hydroxylated wurtzite-phase ZnO(0001) surface, with 5.6 bridging OH per nm², reaction O-H* + SiCl4 → O-SiCl3* + HCl (first ligand exchange), slab area 1.08 nm² per cell / r2SCAN+rVV10 (remark: the polar slab has an unscreened field; the saddle covers only part of the step) / saddle-point distance R(H···Cl) of the bond formed in the reaction: 2.17 Å / saddle-point distance R(Si···O) of the bond formed in the reaction: 1.64 Å / saddle-point distance R(O···H) of the bond broken in the reaction: 0.98 Å / saddle-point distance R(Si···Cl) of the bond broken in the reaction: 2.77 Å
Si(100)-(2×1), with one H on each dimer atom, reaction Si-H* + VOCl3 → Si-VOCl2* + HCl (ligand exchange on a hydrogen-ended surface), 1.18 nm² cell / r2SCAN+rVV10 / TS distance between the H and Cl atoms that become bonded: 1.41 Å / TS distance between the V and Si atoms that become bonded: 2.71 Å / transition-state interatomic distance of the Si–H bond broken in the reaction: 2.01 Å / transition-state interatomic distance of the V–Cl bond broken in the reaction: 2.49 Å / lower bound on the TS imaginary frequency: 486 cm^-1
hydroxylated α-Al2O3(0001), with 15.3 bridging OH per nm², reaction O-H* + Al2Cl6 → O-Al2Cl5* + HCl (first ligand exchange), 1.37 nm² cell / r2SCAN+rVV10 / saddle-point distance R(H···Cl) of the bond formed in the reaction: 1.37 Å / saddle-point distance R(Al···O) of the bond formed in the reaction: 1.81 Å / saddle-point distance R(O···H) of the bond broken in the reaction: 1.60 Å / saddle-point distance R(Al···Cl) of the bond broken in the reaction: 2.92 Å
otherwise clean GaAs(110), reaction PH3(g) + Cl* → PH2* + HCl(g) (exchange with a surface group; the molecule's H atom bonds to the surface group's Cl atom, and the rest of the molecule stays on the surface) at a surface Ga atom, a neighbouring As bears H, 1.35 nm² cell / r2SCAN+rVV10 / TS distance between the H and Cl atoms that become bonded: 1.41 Å / transition-state interatomic distance of the P–H bond broken in the reaction: 2.02 Å / transition-state interatomic distance of the Ga–Cl bond broken in the reaction: 3.00 Å / lower bound on the TS imaginary frequency: 53 cm^-1
Ge(100)-(2×1)-H with singly H-terminated dimer atoms, reaction Ge-H* + Si2Cl6 → Ge-Si(SiCl3)Cl2* + HCl (ligand exchange on a hydrogen-ended surface; SiCl3 = trichlorosilyl), periodic surface cell, 1.28 nm² / r2SCAN+rVV10 / TS distance between the H and Cl atoms that become bonded: 1.88 Å / TS distance between the Si and Ge atoms that become bonded: 2.80 Å / transition-state interatomic distance of the Ge–H bond broken in the reaction: 1.83 Å / transition-state interatomic distance of the Si–Cl bond broken in the reaction: 2.94 Å / lower bound on the TS imaginary frequency: 511 cm^-1